The (110) surface of Ag2O3 (space group Fdd2) (8.1 Å film) was studied in r2SCAN meta-GGA, where its workfunction equals 5.70 eV.
Within HSE12+SOC, a (110)-cut slab of InCuRhZr (thickness ~9 Å, Co replacing the outermost Cu atoms) is found to have a workfunction of 3.98 eV.
The (010) surface of Hf5MgN6 (space group C2/m) (slab thickness = 4.7 Å) was studied in DFT (PBEsol), where its workfunction equals 3.64 eV.
Within optB88-vdW, the (10-10) surface of hcp Ba (space group P6_3/mmc) (slab thickness = 11.3 Å) is found to have a workfunction of 2.53 eV. Measurements on Ba (Im-3m) find a work function of 2.5 eV (value at 0 K).
A (100) film of CaSn4Se6 (about 9 Å thick (on the ordered crystal's own axes)) was studied in rev-vdW-DF2, where its workfunction equals 4.92 eV.
The (100) surface of Zn3Pd (space group I4/mmm) (slab thickness = 3.7 Å) was studied in HSE06 hybrid DFT, where its workfunction equals 4.22 eV.
Within HSE06 hybrid DFT, a (101)-cut slab of AuMgBa (thickness t ≈ 12 Å (ordered-cell indices), Ge substitution at the outermost Au sites) is found to have a workfunction of 3.49 eV.
A (010) film of Hf2CuGe (about 8 Å thick (on the ordered crystal's own axes)) was studied in DFT (PBEsol), where its workfunction equals 3.80 eV.
Within r2SCAN meta-GGA, the (100) surface of Mg2Ir2Al (space group Immm) (3.9 Å film) is found to have a workfunction of 4.43 eV.
The (101) surface of AlAu4Y5 (space group P4/mmm) (slab thickness = 13.9 Å) was studied in DFT (PBEsol), where its workfunction equals 3.63 eV.
The (10-10) surface of ordered Ta1.5Nb1.5Pt (space group R32) (slab thickness = 4.2 Å) was studied in r2SCAN meta-GGA, where its workfunction equals 3.93 eV.
The (0001) surface of Sn2Ta (space group P6_222) (slab thickness = 9.8 Å) was studied in HSE06 hybrid DFT, where its workfunction equals 4.31 eV.
Within r2SCAN+rVV10, the (10-10) surface of InCoSc3 (space group P6_3/mmc) (slab thickness = 17.7 Å) is found to have a workfunction of 3.46 eV.
Within MVS, the (101) surface of Mn5VTa4 (space group P4/mmm) (slab thickness = 11.7 Å) is found to have a workfunction of 3.85 eV.
Within DFT (PBEsol), the (11-20) surface of Sn2In6Mg (space group P-3m1) (slab thickness = 5.2 Å) (remark: doubtful) is found to have a workfunction of 4.25 eV.
Within HSE03, a (0001)-cut slab of Zn3Au3Ca (thickness t ≈ 10 Å (ordered-cell indices), Sr substitution at the outermost Ca sites) is found to have a workfunction of 2.83 eV.
A (110)-cut slab of AlPdZr2 (thickness ~11 Å, In replacing the outermost Al atoms) was studied in DFT-LDA, where its workfunction equals 4.22 eV.
The (10-10) surface of In3IrCa3Ge2 (space group P-62m) (slab thickness = 12.6 Å) was studied in HSE06 hybrid DFT, where its workfunction equals 3.16 eV.
Within HSE06 hybrid DFT, the (110) surface of RuMo2Ti2 (space group I4/mmm) (slab thickness = 6.5 Å) is found to have a workfunction of 4.50 eV.
A (100) film of CeCoGe3 (about 11 Å thick) was studied in DFT (PBEsol), where its workfunction equals 4.07 eV.
Within optB86b-vdW, a (110)-cut slab of SnBeSb2 (roughly 11 angstroms thick, using the ordered phase's crystallographic axes) is found to have a workfunction of 4.72 eV.
Within r2SCAN+SOC, the (010) surface of HT-TiPtGe (space group Pnma) (3.9 Å film) is found to have a workfunction of 4.50 eV.
Within DFT (PBEsol), the (100) surface of Co2ZrP2 (space group I4/mmm) (slab thickness = 7.3 Å) is found to have a workfunction of 4.58 eV.
Within r2SCAN meta-GGA, the (001) surface of ZnNi2Y (space group Pmma) (slab thickness = 13.0 Å) is found to have a workfunction of 3.51 eV.